Computed values

We ran r2SCAN+U on Cs<sub>2</sub>BaPu<sub>2</sub>O<sub>7</sub> (space group I4/mmm) and found that its zz component of the Cs electric-field-gradient tensor in its principal axis system is 2.59 ×10²¹ V/m², its Cs quadrupolar asymmetry parameter η<sub>Q</sub> is 0.04, its Cs quadrupolar coupling constant C<sub>Q</sub> (absolute value) is 0.215 MHz, its maximum cesium nuclear quadrupole resonance (NQR) frequency is 0.046 MHz, its zz component of the Ba electric-field-gradient tensor in its principal axis system is -2.22 ×10²¹ V/m² and its Ba quadrupolar asymmetry parameter η<sub>Q</sub> is 0.04.
When CsHg<sub>3</sub>F<sub>9</sub> (space group P6/mmm) is calculated with r2SCAN, the zz component of the Cs electric-field-gradient tensor in its principal axis system is 3.16 ×10²¹ V/m², the Cs quadrupolar asymmetry parameter η<sub>Q</sub> is 0.00, the Cs quadrupolar coupling constant C<sub>Q</sub> (absolute value) is 0.262 MHz and the maximum cesium nuclear quadrupole resonance (NQR) frequency is 0.056 MHz.
We ran r2SCAN+rVV10 on Cs<sub>3</sub>SI (space group Pnma) and found that its zz component of the S electric-field-gradient tensor in its principal axis system is 1.06 ×10²¹ V/m², its S quadrupolar asymmetry parameter η<sub>Q</sub> is 0.25, its S quadrupolar coupling constant C<sub>Q</sub> (absolute value) is 1.77 MHz, its maximum sulfur nuclear quadrupole resonance (NQR) frequency is 0.895 MHz, its zz component of the I electric-field-gradient tensor in its principal axis system is 2.44 ×10²¹ V/m² and its I quadrupolar asymmetry parameter η<sub>Q</sub> is 0.99.
We ran r2SCAN+U+rVV10 on In<sub>4</sub>CrCl<sub>6</sub> (space group P4/mnc) and found that its zz component of the In electric-field-gradient tensor in its principal axis system is 4.05 ×10²¹ V/m², its In quadrupolar asymmetry parameter η<sub>Q</sub> is 0.92, its In quadrupolar coupling constant C<sub>Q</sub> (absolute value) is 75.5 MHz, its maximum indium nuclear quadrupole resonance (NQR) frequency is 11.7 MHz, its zz component of the Cr electric-field-gradient tensor in its principal axis system is 8.77 ×10²¹ V/m² and its Cr quadrupolar asymmetry parameter η<sub>Q</sub> is 0.00.
When CaRh<sub>2</sub>IrGa<sub>4</sub> (space group R-3m) is calculated with r2SCAN, the zz component of the Ca electric-field-gradient tensor in its principal axis system is 0.01 ×10²¹ V/m², the zz component of the Rh electric-field-gradient tensor in its principal axis system is -1.14 ×10²¹ V/m² and the Rh quadrupolar asymmetry parameter η<sub>Q</sub> is 0.00.
We ran r2SCAN on Sr<sub>2</sub>RhCuZn<sub>6</sub> (space group Fm-3m) and found that its zz component of the Sr electric-field-gradient tensor in its principal axis system is 0.00 ×10²¹ V/m², its zz component of the Rh electric-field-gradient tensor in its principal axis system is 0.00 ×10²¹ V/m², its zz component of the Cu electric-field-gradient tensor in its principal axis system is 0.00 ×10²¹ V/m², its zz component of the Zn electric-field-gradient tensor in its principal axis system is -11.6 ×10²¹ V/m², its Zn quadrupolar asymmetry parameter η<sub>Q</sub> is 0.00 and its Zn quadrupolar coupling constant C<sub>Q</sub> (absolute value) is 34.4 MHz.
When Ti<sub>4</sub>PdBi<sub>2</sub> (space group I4/mcm) is calculated with r2SCAN, the zz component of the Ti electric-field-gradient tensor in its principal axis system is 2.39 ×10²¹ V/m², the Ti quadrupolar asymmetry parameter η<sub>Q</sub> is 0.01, the Ti quadrupolar coupling constant C<sub>Q</sub> (absolute value) is 14.3 MHz, the maximum titanium nuclear quadrupole resonance (NQR) frequency is 3.06 MHz, the zz component of the Pd electric-field-gradient tensor in its principal axis system is 1.31 ×10²¹ V/m² and the Pd quadrupolar asymmetry parameter η<sub>Q</sub> is 0.38.
When Rb<sub>2</sub>K<sub>2</sub>OAt<sub>2</sub> (space group I4/mmm) is calculated with r2SCAN+rVV10, the zz component of the Rb electric-field-gradient tensor in its principal axis system is -7.84 ×10²¹ V/m², the Rb quadrupolar asymmetry parameter η<sub>Q</sub> is 0.00, the Rb quadrupolar coupling constant C<sub>Q</sub> (absolute value) is 25.3 MHz, the maximum rubidium nuclear quadrupole resonance (NQR) frequency is 12.7 MHz, the zz component of the K electric-field-gradient tensor in its principal axis system is -7.63 ×10²¹ V/m² and the K quadrupolar asymmetry parameter η<sub>Q</sub> is 0.07.